Computed values

formula, symmetry, method, atomic volume [Å^3/atom]
Pt6LaSb, No. 123, r²SCAN, 18
NiPd2Te4, No. 12, PET-OMat-S (machine-learned potential), 23
ordered AgSnSi0.5Ge1.5Te4, No. 12, r²SCAN, 27
BiAuBaSe3, No. 11, PET-OMAD-S (machine-learned potential), 29
In2NiPt3La2, No. 156, GGA-PBEsol, 21
AgTl4RbO2S, No. 123, MACE-MPA-0 (machine-learned potential), 30
Au2PdTi, No. 59, PET-OMat-S (machine-learned potential), 16
Au4Cu5Zn, C2/m, r²SCAN, 14